First-principles data

Formula  Space group  System  Functional  Remark  Strain component in the direction normal to (001) [%]
Cu2CoMnO4  I-4m2  under biaxial strain of -0.5% in the (001) plane  DFT (PBEsol)  -  0.713
LiLaSb2  P4/nmm  under biaxial strain of -2.25% in the (001) plane  DFT (PBEsol)  -  2.989
Fe2PdNi  P4/mmm  under biaxial strain of -1.5% in the (001) plane  DFT (PBEsol)  -  1.462
ordered Sn0.0625Ge0.0625Si0.875  P-42m  under biaxial strain of -0.8% in the (001) plane  DFT (PBE)  -  0.609
AuTlTe2  I-4m2  under biaxial strain of -1.5% in the (001) plane  DFT (PBEsol)  -  1.689
Li3CuO3  P42/mnm  under biaxial strain of +3% in the (001) plane  DFT (PBE)  -  -2.499
CuAlSiSe4  I-4  under biaxial strain of +3% in the (001) plane  DFT (PBE)  -  -2.876
ScTaFe3Pt3  P-4m2  under biaxial strain of +1% in the (001) plane  DFT (PBE)  -  -1.120
Cu2S  I41/amd  +2.25% biaxial strain in the (001) plane  DFT (PBEsol)  -  -2.828
HoCoCd2Ga3  P-4m2  +3% biaxial strain in the (001) plane  DFT (PBE)  -  -2.899
BaCo2As2  I4/mmm  under biaxial strain of +4.5% in the (001) plane  DFT (PBEsol)  -  -5.741
Sr2TiTaO6  P4/mmm  -0.75% biaxial strain in the (001) plane  DFT (PBEsol)  -  0.405
barium ferroniobate  P4/mmm  under biaxial strain of -1% in the (001) plane  DFT (PBEsol)  -  1.061
Sr3AlNbO7  I4mm  under biaxial strain of +0.5% in the (001) plane  DFT (PBEsol)  -  -0.472
Ba2Cd2BiAsF2  P4mm  under biaxial strain of +1% in the (001) plane  DFT (PBE)  -  -1.170
ordered In0.5Al0.5P  P-4m2  under biaxial strain of +0.5% in the (001) plane  DFT (PBE)  -  -0.521
ordered Cd0.2Mg0.8O  I-4m2  under biaxial strain of -0.8% in the (001) plane  DFT (PBEsol)  -  1.242
LiCuBr2  P-4m2  -1.5% biaxial strain in the (001) plane  PBE+D3(BJ)  -  2.648
Z phase (NbCrN)  -  under biaxial strain of -1.2% in the (001) plane  DFT (PBE)  -  0.695
RbZn4As3  P4/mmm  under biaxial strain of -1.5% in the (001) plane  DFT (PBE)  -  1.223
CsMn2P2  I4/mmm  +0.8% biaxial strain in the (001) plane  DFT (PBEsol)  -  -0.587
ThPt2Ge2  P4/nmm  under biaxial strain of +2% in the (001) plane  r2SCAN meta-GGA  -  -2.323
La4PbSb2  I-42d  under biaxial strain of +1.6% in the (001) plane  DFT (PBE)  -  -1.014
BaSrZr2O6  P4/mmm  +1.5% biaxial strain in the (001) plane  DFT (PBEsol)  -  -0.674
AgCuNiSn  F-43m  under biaxial strain of +1% in the (001) plane  DFT (PBE)  doubtful  -1.706
ZrTiN2  P4/mmm  +2.4% biaxial strain in the (001) plane  DFT (PBE)  -  -1.079
BaYCu2O5  P4/mmm  under biaxial strain of -1.5% in the (001) plane  r2SCAN meta-GGA  -  1.464
MnFe2Pd2Ni7  P4mm  under biaxial strain of -1% in the (001) plane  DFT (PBEsol)  -  1.190
ThCr2Si2-type PrCo2Si2  -  under biaxial strain of +0.8% in the (001) plane  DFT (PBE)  doubtful: the reference from which the result counts may be unsound  -3.331
rutile GeO2  P42/mnm  -1% biaxial strain in the (001) plane  DFT (PBEsol)  -  0.642
ordered Hf0.8Zr0.2N  I4/mmm  under biaxial strain of -2% in the (001) plane  r2SCAN meta-GGA  -  0.879
Ba2CaWS6  I4/m  under biaxial strain of -1% in the (001) plane  DFT (PBEsol)  -  0.736